HSE06 run on rhombohedral RuCoNi2(10-10) surface (space group R-3m, rhombohedral), 6.6-Å-thick slab finished: total magnetic moment per atom = 1.26 Bohr magnetons per atom
PBEsol+DMFT run on Ta2Cr (space group I4/mmm), (001) surface, 14.5 Å film finished: max. long-lived d moment (PM state) = 0.251 μ_B, highest instantaneous on-site magnetic moment of the d electrons = 1.843 μ_B, ratio of the quasiparticle effective mass to the band mass = 1.107
r2SCAN run on HfTi3N4 (space group I4/mmm), neutral Ti-on-Hf antisite, 32-atom cell finished: electronic DOS in a window of about ±0.4 eV centered on the Fermi energy = 0.424 states/eV per atom
HSE06 run on Pt3In (space group I4/mmm), (100) surface, 4.1 Å film finished: theoretical E_gap = 0.00 eV [expt.: bulk Pt3In (Cu3Au type, Pm-3m): band gap = 0 eV (a metal, no gap)]
TM run on triclinic In4Ga3As3Sb4 (space group P1, triclinic), Se at the As position (next to 4 In), 1-in-6 replacement (remark: doubtful: it includes the strain energy of another functional's geometry) finished: energy of substitution = -0.10 eV
HISS run on monoclinic Rb2TlTb3S6 (space group C2/m, monoclinic) finished: maximum local spin moment = 5.986 μ_B
PET-MAD-S 1.6 (machine-learned potential) run on tetragonal Au4GaSnSb2 (space group I4/mmm, tetragonal) finished: mean atomic volume = 22.4 Å^3/atom
r2SCAN run on Sc2ZrO (space group Cmmm) finished: lattice parameter a = 4.850 Å, b-axis length = 9.106 Å, c = 3.191 Å, density ρ = 4.645 g/cm^3, nearest-neighbor distance averaged over all atoms = 2.230 Å, mean separation ⟨d⟩ between oxygen and its 6 closest neighbors = 2.252 Å
r2SCAN run on tetragonal ZnNi2Se4 (space group I41/amd, tetragonal), neutral Zn self-interstitial, calculated in a cell of 28 atoms (remark: doubtful: a label or description may not fit the structure that was computed) finished: largest host-atom relaxation distance = 2.101 Å
r2SCAN-L run on tetragonal Pd2Ge (space group I4/mmm, tetragonal), Ga at the Ge position, 1-in-8 replacement (remark: doubtful: it includes the strain energy of another functional's geometry) finished: energy of substitution = -0.32 eV
revTPSS run on orthorhombic lithium aluminum diselenide(010) surface (space group Pna21, orthorhombic), 4.1-Å-thick slab finished: electron affinity = 2.99 eV
PBEsol+DMFT run on tetragonal YNbAsO (space group P4/nmm, tetragonal) finished: max. long-lived d moment (PM state) = 0.174 μ_B, highest instantaneous on-site magnetic moment of the d electrons = 1.727 μ_B
r2SCAN run on trigonal niobium(II) sulfide (space group P-3m1, trigonal), Na at the Nb position, 1-in-18 replacement finished: lattice parameter a = 3.326 Å, c = 6.612 Å, mean distance between the dopant and its 6 nearest neighbours = 2.587 Å, lattice volume change on a per-atom basis = 1.462 %
CHGNet 0.3.0 (machine-learned potential) run on Zr7TaAu2C4As2 (space group Cm), close pair finished: pair association energy (negative favors association) = 0.190 eV
PBEsol run on BaCo2Si2, (101) film, about 11 Å thick (on the ordered crystal's own axes), with Ge for the outermost Si finished: work function = 4.28 eV
LDA run on tetragonal AgCuIn2Te4 (space group I-42m, tetragonal) finished: theoretical E_gap = 0.00 eV